First-principles data

hexagonal Ge2Bi2Te5 (space group P-3m1); DFT-HSE06; calculated energy gap between occupied and unoccupied states: 0.071 eV
Y11ScPd2Ni2 (space group P1), pair in the middle configuration; DFT-r2SCAN; calculated energy gap between occupied and unoccupied states: 0.000 eV
Ca2GeP2 (space group Cmc21); DFT (LDA); calculated energy gap between occupied and unoccupied states: 0.074 eV
ordered CdS0.25Te0.75 (space group Amm2), Bi_Te defect (site 2 of 2), sublattice concentration 1/12; AM05; calculated energy gap between occupied and unoccupied states: 0.000 eV
HgZn7Se8 (space group Pm), P substituting for Se (site 3 of 8), 1 in 16; DFT-HSE06; calculated energy gap between occupied and unoccupied states: 0.000 eV
Rb2AcLaS4 (space group P2/m), Sb_S defect (next to 2 Ac, 1 La and 3 Rb), sublattice concentration 1/16; CAM-B3LYP; calculated energy gap between occupied and unoccupied states: 3.808 eV; total magnetization of the cell: 1 Bohr magnetons; maximum local spin moment: 0.490 Bohr magnetons
CsRb2Au3As2 (space group R-3m), neutral v_As defect, 32-atom supercell; DFT-HSE06; calculated energy gap between occupied and unoccupied states: 0.000 eV
Ga3N2As (space group P63mc), neutral v_Ga defect (next to 3 N), 48-atom supercell; optB86b-vdW; calculated energy gap between occupied and unoccupied states: 0.000 eV
La3CrAlS7 (space group P63); DFT-HSE06; calculated energy gap between occupied and unoccupied states: 1.809 eV; maximum local spin moment: 3.598 Bohr magnetons
NiN2S2 (space group C2/m), P_S defect, doped with 12.5% phosphorus; HSE06+D3(BJ) (remark: doubtful: the cell isn't fully relaxed); calculated energy gap between occupied and unoccupied states: 0.000 eV
MgMoN2 (space group P63/mmc), Na_Mo defect, sublattice concentration 1/8; DFT-HSE06 (remark: doubtful: the moment doesn't fit the electron count, so bands are partly filled on this k-mesh); calculated energy gap between occupied and unoccupied states: 0.000 eV; total magnetization of the cell: 0.778 Bohr magnetons; maximum local spin moment: 0.200 Bohr magnetons
In4Al2PAs5 (space group P3m1), neutral v_As defect (site 2 of 5), 36-atom supercell; mBEEF; calculated energy gap between occupied and unoccupied states: 0.000 eV
Si4Ge3Sn (space group Cmm2), Co substituting for Si (next to 1 Ge, 2 Si and 1 Sn), 1 in 16; DFT-HSE06 (remark: doubtful: the moment doesn't fit the electron count, so bands are partly filled on this k-mesh); calculated energy gap between occupied and unoccupied states: 0.000 eV; total magnetization of the cell: 1.502 Bohr magnetons; maximum local spin moment: 1.856 Bohr magnetons
Ag6GeSO8 (space group I41/amd), Au_Ag defect (5-fold site), sublattice concentration 1/12; r²SCAN0; calculated energy gap between occupied and unoccupied states: 2.084 eV
Fr3Cu3As2 (space group R-3m), Sn substituting for As, 1 in 8; DFT-HSE06; calculated energy gap between occupied and unoccupied states: 0.528 eV; total magnetization of the cell: 1 Bohr magnetons; maximum local spin moment: 0.152 Bohr magnetons
K2YSbS4 (space group P2/m), neutral Cu_i defect, 32-atom supercell; DFT-HSE06; calculated energy gap between occupied and unoccupied states: 0.937 eV; total magnetization of the cell: 1 Bohr magnetons; maximum local spin moment: 0.219 Bohr magnetons